{"compound": "dissociation of adsorbed PF2 into adsorbed PF and F on the Al/Ir-terminated IrAl(110) surface", "method": "rev-vdW-DF2", "remark": "not checked against measurements; an adsorbate has partly split", "reaction energy at infinite separation of the adsorbed species [eV]": 0.19}
{"compound": "[Cu(C3H4N2)2(H2O)4]²⁺(aq)", "system": "octahedral, doublet, ligand bound by 2 ring N, protonated at ring N ×2; ligand, in any protonation state: pyrazole", "method": "B3LYP-D4/C-PCM with 12 explicit outer waters", "average Cu–N bond distance to the ligand ring [Å]": 2.011, "average Cu–OH₂ bond length [Å]": 2.244, "number of H-bonds donated to outer-shell waters": 8, "number of solute–outer water hydrogen bonds with the solute as acceptor": 1}
{"compound": "Ge-Si bond breaking by acid hydrolysis (H3O⁺, aqueous) in the Ge(SiH3)(OH)2-SiH3 cluster model of SiGe", "system": "3 further explicit waters, etchant at 1 mol/L, an alternative to the lowest path found, dissociative path", "method": "ωB97M-V/SMD//B3LYP-D4", "remark": "this method missed its lab check; rough, as a constrained structure stands in for a saddle; probably too high, as the hydronium must stay beside the bond; ωB97M-V's barriers for Ge and SiGe are far above those from measured etch rates", "activation free energy at 25 °C (largest rise from the reactants or any earlier minimum) [kJ mol⁻¹]": 206.2}
{"compound": "α-SnO", "space_group": "P4/nmm", "system": "boron substituting for tin", "method": "DD-RSH-CAM + a hydrogenic model with r2SCAN's band mass", "remark": "an unsure finite-size correction; the host's gap may be too wide; this method missed its lab check", "trap level E_t − E_v (+/0) [eV]": 0.49, "trap depth E_c − E_t (+/0) [eV]": 0.01}
{"compound": "silicon (100)-(2×1) with a single fluorine on each dimer atom", "system": "etch step (*Si)2(*SiF)Si• + ClF3(g) → (*Si)2(*SiF)SiF + ClF2(g) (the dangling bond taking F from ClF3), cell area 1.18 nm²", "method": "HSE06-D3(BJ)//r2SCAN+rVV10 with a ωB97M-V cluster correction", "remark": "not checked against measurements", "adsorption energy before reaction (negative if bound) [eV]": -0.38}
{"compound": "Ge (Fd-3m) with As on 1.56% of the Ge sites (6.8×10²⁰ cm⁻³)", "system": "periodic array of neutral dopants, at the undoped r2SCAN lattice, no spin-orbit coupling, conduction band edge taken at L", "method": "TASK on r2SCAN geometries", "remark": "not checked against measurements", "electron–dopant scattering potential (rms matrix element × cell volume) for states 0.96 Å⁻¹ apart and 0.02 eV from the band edge [eV Å³]": 100}
{"compound": "Ni2Si", "space_group": "Pnma", "system": "interstitial nickel", "method": "RPBE + transition-state theory with r2SCAN vibrations", "remark": "the same calculation in r2SCAN missed its lab check on diffusion in compounds", "log10 D_d ∥ c (defect diffusivity in cm²/s, T = 300 °C)": -4.4}
{"compound": "gaseous NCO", "system": "name: the neutral radical of the isocyanato ligand", "method": "r2SCAN-D4//ωB97X-D3(BJ)", "adiabatic ionization potential [eV]": 11.73}